With GGA-PBEsol, we obtain for TaVO5 (Pm) (remark: doubtful: it includes the strain energy of another functional's geometry) an energy of formation of -2.55 eV/atom. With rev-vdW-DF2, we obtain for ordered GeS0.125Se0.875 (Cm, monoclinic) (-0.75% axial strain in the [010] direction) a lattice constant a of 8.867 Å, a lattice constant b of 7.667 Å, a lattice constant c of 10.96 Å, a density of 5.199 g/cm³, a mean distance to the nearest neighbour of 2.558 Å and a shortest distance from Se to its first shell of neighbours of 2.580 Å. Calculations on Li3Mn14Ag (Cm, monoclinic) with GGA-PBE yield a net moment of 0.45 μB/atom. Calculations on diopside (CaMgSi2O6) ((001) plane strained biaxially by -2%) with r²SCAN yield an energy relative to the unstrained cell of 7.877 meV/atom and a mean in-plane stress, positive in tension of -5.581 GPa.